{"formula": "initially clean GaAs(110) after adsorption of 13.3 Cl atoms per nm²", "case": "removal of one surface atom as GaCl2(g), lateral cell area of 1.35 nm²", "xc": "r2SCAN+rVV10", "remark": "not checked against measurements; a rebuilt layer, which a real surface needn't reach; an upper bound", "removal energy (at the easiest site found, with any ligands taken from the surface) [eV]": 2.97}